First-principles data

Crystal	Symmetry	Method	Remark	Result
ZnAl4As4Se	R3m	PBEsol+SOC	-	orientationally averaged effective hole mass (harmonic average) 0.266 m₀
barium aluminum niobate (Ba2AlNbO6)	Fm-3m, No. 225	r2SCAN+D3(BJ)-ATM	doubtful	orientationally averaged effective hole mass (harmonic average) 1.233 m₀
ordered AlP0.25As0.75	P-4m2, No. 115	PBEsol+SOC	-	orientationally averaged effective hole mass (harmonic average) 0.282 m₀
Rb5K3S4	Pm	optB88-vdW	-	orientationally averaged effective hole mass (harmonic average) 1.785 m₀
Tl2Ga2In3P7	R3m, No. 160	MS1	-	orientationally averaged effective hole mass (harmonic average) 0.091 m₀
YInSc2N4	Cmmm, No. 65	TPSS	doubtful	orientationally averaged effective hole mass (harmonic average) 0.439 m₀
ordered Zn0.5Cd0.5Ga2O4	F-43m, No. 216	DFT-PBEsol	doubtful	orientationally averaged effective hole mass (harmonic average) 1.932 m₀
SnPb3Se3Te	R3m	DFT-PBEsol	-	orientationally averaged effective hole mass (harmonic average) 0.493 m₀; elastic stiffness c11 55.52 GPa; elastic stiffness c12 51.34 GPa; elastic stiffness c13 5.52 GPa; elastic stiffness c33 21.75 GPa
Au2AgTeSe3Cl	Cm, No. 8	DFT-r2SCAN	-	orientationally averaged effective hole mass (harmonic average) 0.626 m₀
In2Sc2Y3N7	R-3m, No. 166	DFT-r2SCAN	-	orientationally averaged effective hole mass (harmonic average) 0.438 m₀
BaHN	I4mm, No. 107	optB88-vdW	-	orientationally averaged effective hole mass (harmonic average) 0.707 m₀; GH 22.02 GPa; Young's modulus (Voigt–Reuss–Hill average) 57.50 GPa; elastic stiffness c11 96.80 GPa; elastic stiffness c12 24.08 GPa
SnGe4O9	C2	DFT-r2SCAN	doubtful	orientationally averaged effective hole mass (harmonic average) 3.088 m₀